Calculated properties

Q: What does LAK on r2SCAN geometries give for an In atom (bonded to 5 O at 2.05 to 2.24 Å) in low-density amorphous structure of InGaZnO₄ at 5.24 grams per cubic centimetre (defect-free quenched configuration #8) (remark: such values missed their lab check, which had only other elements; a learned potential made the glass)?
A: The QCC C_Q for In-115 is 139 MHz.